Simulation summary

r²SCAN+rVV10 with HSE06 band edges gives a cubic CdF2 (111)/α-CaF2 (111) stack (remark: this method missed its lab check) a valence offset (film less substrate) of 0.29 eV.